First-principles data

TaNb2 (P4/mmm) / HSE06 hybrid DFT / computed E_g: 0.0 eV
Mo3Ti2Nb4 (#164) / HSE06 hybrid DFT / computed E_g: 0.0 eV
MnK2F2Cl4 (#139) / GW (G0W0@HSE06) / computed E_g: 4.1 eV
Cu2PtNb (#123) / BLYP / computed E_g: 0.0 eV